Fm-3m K2O(111) on P63/mmc MoTe2(0001) by r²SCAN+rVV10 with HSE06 band edges → E_v(film) - E_v(substrate) 0.195 eV, E_c(film) - E_c(substrate) 2.20 eV